DFT results

Calculations on an isolated neutral Ag–Bi atom pair (for the lowest-energy unrestricted determinant found) with scalar-relativistic r2SCAN yield an expectation value of the S² operator with the atoms 0.9 Å apart of 0.00, an expectation value of the S² operator with the atoms 1 Å apart of 0.00, an expectation value of the S² operator with the atoms 1.1 Å apart of 0.00, an expectation value of the S² operator with the atoms 1.2 Å apart of 0.00, an expectation value of the S² operator with the atoms 1.3 Å apart of 2.01 and an expectation value of the S² operator with the atoms 1.4 Å apart of 2.01.

Calculations on an isolated neutral Al–Pd atom pair (for the lowest-energy unrestricted determinant found) with scalar-relativistic r2SCAN yield an expectation value of the S² operator with the atoms 0.5 Å apart of 3.76, an expectation value of the S² operator with the atoms 0.6 Å apart of 0.76, an expectation value of the S² operator with the atoms 0.7 Å apart of 3.75, an expectation value of the S² operator with the atoms 0.8 Å apart of 3.75, an expectation value of the S² operator with the atoms 0.9 Å apart of 3.76 and an expectation value of the S² operator with the atoms 1 Å apart of 0.75.

Calculations on an isolated neutral I–Lu atom pair (for the lowest-energy unrestricted determinant found) with scalar-relativistic r2SCAN yield an expectation value of the S² operator with the atoms 0.9 Å apart of 0.00, an expectation value of the S² operator with the atoms 1 Å apart of 2.00, an expectation value of the S² operator with the atoms 1.1 Å apart of 2.01, an expectation value of the S² operator with the atoms 1.2 Å apart of 1.01, an expectation value of the S² operator with the atoms 1.3 Å apart of 1.01 and an expectation value of the S² operator with the atoms 1.4 Å apart of 2.26.

Calculations on an isolated neutral Al–Cl atom pair (for the lowest-energy unrestricted determinant found) with scalar-relativistic r2SCAN yield an expectation value of the S² operator with the atoms 1.5 Å apart of 0.00, an expectation value of the S² operator with the atoms 1.6 Å apart of 0.00 and an expectation value of the S² operator with the atoms 1.8 Å apart of 0.00.

Calculations on an isolated pair of neutral C and Rb atoms (lowest electronic state found, spin-unrestricted) with scalar-relativistic r2SCAN yield an expectation value of the S² operator with the atoms 1.5 Å apart of 0.76, an expectation value of the S² operator with the atoms 1.6 Å apart of 0.76, an expectation value of the S² operator with the atoms 1.8 Å apart of 0.76, an expectation value of the S² operator with the atoms 2 Å apart of 3.76 and an expectation value of the S² operator with the atoms 2.2 Å apart of 3.76.

Calculations on an isolated neutral Na–Rb atom pair (for the lowest-energy unrestricted determinant found) with scalar-relativistic r2SCAN yield an expectation value of the S² operator with the atoms 1.8 Å apart of 0.00, an expectation value of the S² operator with the atoms 2 Å apart of 0.00, an expectation value of the S² operator with the atoms 2.2 Å apart of 0.00, an expectation value of the S² operator with the atoms 2.4 Å apart of 0.00, an expectation value of the S² operator with the atoms 2.6 Å apart of 0.00 and an expectation value of the S² operator with the atoms 2.8 Å apart of 0.00.

With scalar-relativistic r2SCAN, we obtain for an isolated neutral V–Cr atom pair (for the lowest-energy unrestricted determinant found) an expectation value of the S² operator with the atoms 1.8 Å apart of 2.63.

Calculations on an isolated neutral Na–Ag atom pair (for the lowest-energy unrestricted determinant found) with scalar-relativistic r2SCAN yield an expectation value of the S² operator with the atoms 0.2 Å apart of 2.02, an expectation value of the S² operator with the atoms 0.25 Å apart of 2.02, an expectation value of the S² operator with the atoms 0.3 Å apart of 2.01, an expectation value of the S² operator with the atoms 0.35 Å apart of 2.01, an expectation value of the S² operator with the atoms 0.4 Å apart of 2.20 and an expectation value of the S² operator with the atoms 0.45 Å apart of 2.01.

Calculations on an isolated neutral As–W atom pair (for the lowest-energy unrestricted determinant found) with scalar-relativistic r2SCAN yield an expectation value of the S² operator with the atoms 1.4 Å apart of 3.77, an expectation value of the S² operator with the atoms 1.5 Å apart of 3.76, an expectation value of the S² operator with the atoms 1.6 Å apart of 3.77, an expectation value of the S² operator with the atoms 1.8 Å apart of 3.79, an expectation value of the S² operator with the atoms 2 Å apart of 3.86 and an expectation value of the S² operator with the atoms 2.2 Å apart of 4.12.

With scalar-relativistic r2SCAN, we obtain for an isolated pair of neutral Al and As atoms (lowest electronic state found, spin-unrestricted) an expectation value of the S² operator with the atoms 1.1 Å apart of 0.00, an expectation value of the S² operator with the atoms 1.2 Å apart of 0.00, an expectation value of the S² operator with the atoms 1.3 Å apart of 0.00, an expectation value of the S² operator with the atoms 1.4 Å apart of 0.00, an expectation value of the S² operator with the atoms 1.5 Å apart of 0.00 and an expectation value of the S² operator with the atoms 1.6 Å apart of 0.00.

With scalar-relativistic r2SCAN, we obtain for an isolated pair of neutral Si and Lu atoms (lowest electronic state found, spin-unrestricted) an expectation value of the S² operator with the atoms 2 Å apart of 0.78 and an expectation value of the S² operator with the atoms 2.2 Å apart of 0.96.

Calculations on an isolated neutral F–Nb atom pair (for the lowest-energy unrestricted determinant found) with scalar-relativistic r2SCAN yield an expectation value of the S² operator with the atoms 0.2 Å apart of 0.00, an expectation value of the S² operator with the atoms 0.25 Å apart of 0.00, an expectation value of the S² operator with the atoms 0.3 Å apart of 0.00, an expectation value of the S² operator with the atoms 0.35 Å apart of 0.00, an expectation value of the S² operator with the atoms 0.4 Å apart of 0.00 and an expectation value of the S² operator with the atoms 0.45 Å apart of 0.00.

With scalar-relativistic r2SCAN, we obtain for an isolated neutral Re–Au atom pair (for the lowest-energy unrestricted determinant found) an expectation value of the S² operator with the atoms 1.6 Å apart of 6.02, an expectation value of the S² operator with the atoms 1.8 Å apart of 6.08, an expectation value of the S² operator with the atoms 2 Å apart of 12.04, an expectation value of the S² operator with the atoms 2.2 Å apart of 12.04 and an expectation value of the S² operator with the atoms 2.4 Å apart of 12.03.

Calculations on an isolated neutral V–I atom pair (for the lowest-energy unrestricted determinant found) with scalar-relativistic r2SCAN yield an expectation value of the S² operator with the atoms 2.2 Å apart of 6.03.

Calculations on an isolated neutral Zn–Se atom pair (for the lowest-energy unrestricted determinant found) with scalar-relativistic r2SCAN yield an expectation value of the S² operator with the atoms 0.6 Å apart of 0.00, an expectation value of the S² operator with the atoms 0.7 Å apart of 2.01, an expectation value of the S² operator with the atoms 0.8 Å apart of 0.00, an expectation value of the S² operator with the atoms 0.9 Å apart of 0.00, an expectation value of the S² operator with the atoms 1 Å apart of 0.00 and an expectation value of the S² operator with the atoms 1.1 Å apart of 0.00.

With scalar-relativistic r2SCAN, we obtain for an isolated neutral Mg–K atom pair (for the lowest-energy unrestricted determinant found) an expectation value of the S² operator with the atoms 0.9 Å apart of 0.77, an expectation value of the S² operator with the atoms 1 Å apart of 0.78, an expectation value of the S² operator with the atoms 1.1 Å apart of 0.82, an expectation value of the S² operator with the atoms 1.2 Å apart of 0.80, an expectation value of the S² operator with the atoms 1.3 Å apart of 0.79 and an expectation value of the S² operator with the atoms 1.4 Å apart of 0.79.